Task: estimate the r2SCAN result for La8CuGe5 in I-4, #82.
Answer: number of electrons in occupied 5d states per La atom 2.1, EF-referenced center of mass of the occupied La 5d partial DOS -1.73 eV, number of electrons in occupied 4f states per La atom 0.1, EF-referenced center of mass of the occupied La 4f partial DOS -1.20 eV, number of electrons in occupied 3d states per Cu atom 9.7 and EF-referenced center of mass of the occupied Cu 3d partial DOS -3.10 eV

Task: estimate the r2SCAN result for LiNbO3-type magnesium metatitanate.
Answer: number of electrons in occupied 3d states per Ti atom 2.0, DOS-weighted average of E − E_VBM over occupied Ti 3d states -2.70 eV, number of electrons in occupied 2p states per O atom 5.1 and DOS-weighted average of E − E_VBM over occupied O 2p states -1.86 eV

Task: estimate the r2SCAN result for Ti5Ru6Zn in Immm, #71.
Answer: number of electrons in occupied 3d states per Ti atom 2.8, EF-referenced center of mass of the occupied Ti 3d partial DOS -2.35 eV, number of electrons in occupied 4d states per Ru atom 7.5, EF-referenced center of mass of the occupied Ru 4d partial DOS -2.46 eV, number of electrons in occupied 3d states per Zn atom 9.9 and EF-referenced center of mass of the occupied Zn 3d partial DOS -6.77 eV

Task: estimate the r2SCAN result for BiCd(BF4)F6 in P2_1/c, #14.
Answer: number of electrons in occupied 6s states per Bi atom 0.9, DOS-weighted average of E − E_VBM over occupied Bi 6s states -7.75 eV, number of electrons in occupied 6p states per Bi atom 0.8, DOS-weighted average of E − E_VBM over occupied Bi 6p states -3.01 eV, number of electrons in occupied 4d states per Cd atom 10 and DOS-weighted average of E − E_VBM over occupied Cd 4d states -4.26 eV

Task: estimate the r2SCAN result for Tl3OsF8 in P6_3mc, #186.
Answer: number of electrons in occupied 6s states per Tl atom 1.9, DOS-weighted average of E − E_VBM over occupied Tl 6s states -2.56 eV, number of electrons in occupied 6p states per Tl atom 0.4, DOS-weighted average of E − E_VBM over occupied Tl 6p states -3.17 eV, number of electrons in occupied 5d states per Os atom 5.0 and DOS-weighted average of E − E_VBM over occupied Os 5d states -5.43 eV

Q: What does r²SCAN+rVV10 give for CaPaCl6 in C2/m, #12?
A: The number of electrons in occupied 6d states per Pa atom is 2.1, the number of electrons in occupied 5f states per Pa atom is 1.8, the DOS-weighted average of E − E_VBM over occupied Pa 5f states is -1.59 eV, the number of electrons in occupied 3p states per Cl atom is 5.4 and the DOS-weighted average of E − E_VBM over occupied Cl 3p states is -4.04 eV.

Q: What does r²SCAN+U give for Rb3Cr(OH)6 in R-3c, #167?
A: The number of electrons in occupied 4p states per Rb atom is 6.0, the DOS-weighted average of E − E_VBM over occupied Rb 4p states is -9.86 eV, the number of electrons in occupied 3d states per Cr atom is 4.1, the DOS-weighted average of E − E_VBM over occupied Cr 3d states is -1.59 eV, the number of electrons in occupied 2p states per O atom is 5.1 and the DOS-weighted average of E − E_VBM over occupied O 2p states is -3.06 eV.

Task: estimate the r2SCAN result for Cr3Pd12Ga in P4/mmm, #123.
Answer: number of electrons in occupied 4p states per Ga atom 2.0 and EF-referenced center of mass of the occupied Ga 4p partial DOS -3.96 eV

Q: What does r2SCAN give for TlSb4F13 in I-4?
A: The number of electrons in occupied 6s states per Tl atom is 2.0, the DOS-weighted average of E − E_VBM over occupied Tl 6s states is -1.32 eV, the number of electrons in occupied 6p states per Tl atom is 0.3, the DOS-weighted average of E − E_VBM over occupied Tl 6p states is -3.32 eV, the number of electrons in occupied 5s states per Sb atom is 1.7 and the DOS-weighted average of E − E_VBM over occupied Sb 5s states is -4.82 eV.

Task: estimate the r2SCAN result for RhCu2Zn4 in Cmmm, #65.
Answer: number of electrons in occupied 4d states per Rh atom 8.9, EF-referenced center of mass of the occupied Rh 4d partial DOS -2.41 eV, number of electrons in occupied 3d states per Cu atom 9.8, EF-referenced center of mass of the occupied Cu 3d partial DOS -3.32 eV, number of electrons in occupied 3d states per Zn atom 10 and EF-referenced center of mass of the occupied Zn 3d partial DOS -7.41 eV

Task: estimate the r2SCAN result for Sc3Co3Zn8 in Immm.
Answer: number of electrons in occupied 3d states per Sc atom 2.2, EF-referenced center of mass of the occupied Sc 3d partial DOS -1.86 eV, number of electrons in occupied 3d states per Co atom 7.9, EF-referenced center of mass of the occupied Co 3d partial DOS -2.44 eV, number of electrons in occupied 3d states per Zn atom 10 and EF-referenced center of mass of the occupied Zn 3d partial DOS -7.52 eV

Q: What does r²SCAN+U give for Na2MgMn2O6 in C2/m, #12?
A: The number of electrons in occupied 3d states per Mn atom is 4.8, the DOS-weighted average of E − E_VBM over occupied Mn 3d states is -3.52 eV, the number of electrons in occupied 2p states per O atom is 5.1 and the DOS-weighted average of E − E_VBM over occupied O 2p states is -2.27 eV.

Q: What does r2SCAN give for MgCuAu6 in P4/mmm, #123?
A: The number of electrons in occupied 3d states per Cu atom is 9.8, the EF-referenced center of mass of the occupied Cu 3d partial DOS is -2.30 eV, the number of electrons in occupied 5d states per Au atom is 9.8 and the EF-referenced center of mass of the occupied Au 5d partial DOS is -4.79 eV.

Q: What does r²SCAN+rVV10 give for Sr5Se7 in P-1, #2?
A: The number of electrons in occupied 4p states per Se atom is 5.1 and the DOS-weighted average of E − E_VBM over occupied Se 4p states is -1.67 eV.

Q: What does r²SCAN+U give for AcCoAsO6 in C2, #5?
A: The number of electrons in occupied 3d states per Co atom is 6.9, the DOS-weighted average of E − E_VBM over occupied Co 3d states is -3.23 eV, the number of electrons in occupied 6d states per Ac atom is 0.9, the DOS-weighted average of E − E_VBM over occupied Ac 6d states is -2.99 eV, the number of electrons in occupied 5f states per Ac atom is 0.4 and the DOS-weighted average of E − E_VBM over occupied Ac 5f states is -2.33 eV.

Q: What does r²SCAN+U give for AlMoO(PO4)2 in P4/ncc, #130?
A: The number of electrons in occupied 2p states per O atom is 5.0 and the DOS-weighted average of E − E_VBM over occupied O 2p states is -3.78 eV.

Q: What does r2SCAN give for Sr2CdZnO2Se2 in P3m1?
A: The number of electrons in occupied 4d states per Cd atom is 10, the DOS-weighted average of E − E_VBM over occupied Cd 4d states is -7.61 eV, the number of electrons in occupied 3d states per Zn atom is 10, the DOS-weighted average of E − E_VBM over occupied Zn 3d states is -5.97 eV, the number of electrons in occupied 2p states per O atom is 5.4 and the DOS-weighted average of E − E_VBM over occupied O 2p states is -1.67 eV.

Q: What does r²SCAN+U give for Cu2NiIrO6 in P1, #1?
A: The number of electrons in occupied 3d states per Cu atom is 9.2, the DOS-weighted average of E − E_VBM over occupied Cu 3d states is -3.75 eV, the number of electrons in occupied 3d states per Ni atom is 8.2, the DOS-weighted average of E − E_VBM over occupied Ni 3d states is -3.28 eV, the number of electrons in occupied 5d states per Ir atom is 6.2 and the DOS-weighted average of E − E_VBM over occupied Ir 5d states is -4.86 eV.

Task: estimate the r2SCAN result for K2Sn2Ge2O7 in P-3m1, #164.
Answer: number of electrons in occupied 3p states per K atom 6.0, DOS-weighted average of E − E_VBM over occupied K 3p states -12.48 eV, number of electrons in occupied 5s states per Sn atom 1.5, DOS-weighted average of E − E_VBM over occupied Sn 5s states -4.06 eV, number of electrons in occupied 5p states per Sn atom 1.3 and DOS-weighted average of E − E_VBM over occupied Sn 5p states -2.77 eV

Task: estimate the r²SCAN+rVV10 result for Cr2AsTe6 in P-31m, #162.
Answer: number of electrons in occupied 5s states per Te atom 1.9, EF-referenced center of mass of the occupied Te 5s partial DOS -11.15 eV, number of electrons in occupied 5p states per Te atom 4.2 and EF-referenced center of mass of the occupied Te 5p partial DOS -2.83 eV

Q: What does r2SCAN give for BaFeN2 in C2/c, #15?
A: The number of electrons in occupied 5p states per Ba atom is 6.0, the EF-referenced center of mass of the occupied Ba 5p partial DOS is -13.29 eV, the number of electrons in occupied 3d states per Fe atom is 6.2, the EF-referenced center of mass of the occupied Fe 3d partial DOS is -3.90 eV, the number of electrons in occupied 2p states per N atom is 4.2 and the EF-referenced center of mass of the occupied N 2p partial DOS is -3.68 eV.

Task: estimate the r2SCAN result for AgZn8Ga5 in I-4.
Answer: number of electrons in occupied 4p states per Ga atom 2.9 and EF-referenced center of mass of the occupied Ga 4p partial DOS -3.40 eV

Task: estimate the r²SCAN+rVV10 result for Zr2Te in C2/m, #12.
Answer: number of electrons in occupied 4d states per Zr atom 3.1, EF-referenced center of mass of the occupied Zr 4d partial DOS -1.59 eV, number of electrons in occupied 5s states per Te atom 1.7, EF-referenced center of mass of the occupied Te 5s partial DOS -12.21 eV, number of electrons in occupied 5p states per Te atom 4.3 and EF-referenced center of mass of the occupied Te 5p partial DOS -3.95 eV

Task: estimate the r²SCAN+rVV10 result for FrGdS4 in P4/nbm.
Answer: number of electrons in occupied 5d states per Gd atom 1.9, number of electrons in occupied 4f states per Gd atom 7.1, DOS-weighted average of E − E_VBM over occupied Gd 4f states -4.91 eV, number of electrons in occupied 3p states per S atom 4.5 and DOS-weighted average of E − E_VBM over occupied S 3p states -3.31 eV

Q: What does r2SCAN give for Cs2Pb3F8 in C2/m?
A: The number of electrons in occupied 2p states per F atom is 5.7 and the DOS-weighted average of E − E_VBM over occupied F 2p states is -2.63 eV.

Q: What does r2SCAN give for PtSiSb in P2_1/c, #14?
A: The number of electrons in occupied 5p states per Sb atom is 3.3 and the DOS-weighted average of E − E_VBM over occupied Sb 5p states is -3.62 eV.

Task: estimate the r2SCAN result for SrRuF6 in C2, #5.
Answer: number of electrons in occupied 4d states per Ru atom 5.5, DOS-weighted average of E − E_VBM over occupied Ru 4d states -4.03 eV, number of electrons in occupied 2p states per F atom 5.6 and DOS-weighted average of E − E_VBM over occupied F 2p states -4.76 eV

Task: estimate the r2SCAN result for MgIn2Ga6 in P6/mmm, #191.
Answer: number of electrons in occupied 4p states per Ga atom 2.2 and EF-referenced center of mass of the occupied Ga 4p partial DOS -3.63 eV

Q: What does r2SCAN give for La2CoPt in Amm2, #38?
A: The number of electrons in occupied 5d states per La atom is 2.3, the EF-referenced center of mass of the occupied La 5d partial DOS is -2.10 eV, the number of electrons in occupied 4f states per La atom is 0.2, the EF-referenced center of mass of the occupied La 4f partial DOS is -1.75 eV, the number of electrons in occupied 3d states per Co atom is 7.8 and the EF-referenced center of mass of the occupied Co 3d partial DOS is -1.55 eV.

Task: estimate the r²SCAN+rVV10 result for C10H8N2O4Zn in P-1.
Answer: number of electrons in occupied 2p states per N atom 2.7, DOS-weighted average of E − E_VBM over occupied N 2p states -6.93 eV, number of electrons in occupied 1s states per H atom 0.7, DOS-weighted average of E − E_VBM over occupied H 1s states -6.34 eV, number of electrons in occupied 3d states per Zn atom 10 and DOS-weighted average of E − E_VBM over occupied Zn 3d states -4.72 eV

Q: What does r2SCAN give for Pd8GaSb2 in Immm, #71?
A: The number of electrons in occupied 5s states per Sb atom is 1.5, the EF-referenced center of mass of the occupied Sb 5s partial DOS is -10.51 eV, the number of electrons in occupied 5p states per Sb atom is 3.2 and the EF-referenced center of mass of the occupied Sb 5p partial DOS is -4.68 eV.

Q: What does r2SCAN give for Cu2ZrTeSeS in C2/m, #12?
A: The number of electrons in occupied 3d states per Cu atom is 9.7, the DOS-weighted average of E − E_VBM over occupied Cu 3d states is -2.97 eV, the number of electrons in occupied 4d states per Zr atom is 2.9, the number of electrons in occupied 5s states per Te atom is 1.8, the DOS-weighted average of E − E_VBM over occupied Te 5s states is -12.10 eV and the number of electrons in occupied 5p states per Te atom is 4.6.